Task: estimate the r2SCAN result for Li5BiO5 [C2/m].
Answer: E_form -1.8 eV per atom

Task: estimate the PBE result for CaAl2C2 [P-3m1].
Answer: E_form -0.2 eV per atom

Q: What does r2SCAN+rVV10 give for PbMgBr4 [I4_1/a]?
A: The E_form is -1.3 eV per atom.

Task: estimate the HSE06 result for YCuW2O8 [P-1].
Answer: E_form -2.3 eV per atom

Experiment gives SbSeI (Pnma) a formation enthalpy of -22.3 kcal/mol (vapour pressure measurement).
Task: estimate the rev-vdW-DF2 result for SbSeI [R-3m].
Answer: E_form -0.3 eV per atom

Q: What does r2SCAN give for CaNi5 [P6_3mc]?
A: The E_form is 0.1 eV per atom.

Task: estimate the r2SCAN+rVV10 result for NbS2Cl2 [C2/m].
Answer: E_form -1.3 eV per atom

Experiment gives NbN (phase not stated) a formation enthalpy of -235.1 kJ/mol, or -1.218 eV/atom (298 K).
Q: What does r2SCAN give for NbN [F-43m]?
A: The E_form is -1.1 eV per atom.

Q: What does PBE give for Li4CuAlS4 [P21]?
A: The E_form is -1.1 eV per atom.

Q: What does PBE give for Li12Cu5Al3 [P4mm] (no spin)?
A: The E_form is -0.1 eV per atom.

Task: estimate the r2SCANh result for CaGa6N6 [P-3m1].
Answer: E_form -0.6 eV per atom

Task: estimate the r2SCAN result for LaInH [P4/mmm].
Answer: E_form -0.5 eV per atom

Q: What does PBE give for Li3CuS2 [Ibam]?
A: The E_form is -1.1 eV per atom.

Task: estimate the r2SCAN result for FeCoSi [P63/mmc].
Answer: E_form -0.2 eV per atom

Task: estimate the r2SCAN+rVV10 result for NdAl3C3 [R3m].
Answer: E_form -0.3 eV per atom

Task: estimate the r2SCAN result for Mg2SiS4 [Pc].
Answer: E_form -1.2 eV per atom

Experimentally, LiAlH4 (P21/c) has a formation enthalpy of -116.3 kJ/mol (298.15 K).
Task: estimate the r2SCAN result for lithium alanate (LiAlH4) [P-42c].
Answer: E_form -0.2 eV per atom

Q: What does HSEsol give for Cs2SrBr2Cl2 [I4/mmm]?
A: The E_form is -2.3 eV per atom.

Q: What does r2SCAN give for ScRh3Si7 [R-3c]?
A: The E_form is -0.7 eV per atom.

Q: What does r2SCAN+rVV10 give for ZnMnSe2 [Pna2_1]?
A: The E_form is -0.9 eV per atom.

Task: estimate the r2SCAN result for CrMoF6 [R-3].
Answer: E_form -2.9 eV per atom

Q: What does PBE give for HoPt2Si [Pnma]?
A: The E_form is -1.2 eV per atom.

Q: What does r2SCAN give for TlCo2ScSe4 [P-3m1]?
A: The E_form is -0.8 eV per atom.

Q: What does r2SCAN give for Zr3Ti2Si3 [P63/mcm]?
A: The E_form is -0.9 eV per atom.

Q: What does r2SCAN give for VCo4Be5 [P4/mmm]?
A: The E_form is -0.2 eV per atom.

Task: estimate the r2SCAN result for BiB2O4Br [P-1].
Answer: E_form -2.0 eV per atom

Q: What does r2SCAN give for Ni3IrH [Pm-3m]?
A: The E_form is 0.1 eV per atom.

Task: estimate the r2SCAN+U result for MoO(OH) [Cmc21].
Answer: E_form -1.6 eV per atom

Task: estimate the r2SCAN+rVV10 result for SrCr2O3 [Cmmm].
Answer: E_form -2.3 eV per atom

Task: estimate the PBE result for Sr5Gd2Se4S4 [Cmmm].
Answer: E_form -2.0 eV per atom

Task: estimate the r2SCANh result for double perovskite Ca2TiSiO6.
Answer: E_form -3.3 eV per atom

Task: estimate the PBE result for MnFe3B4 [Pmc2_1].
Answer: E_form -0.4 eV per atom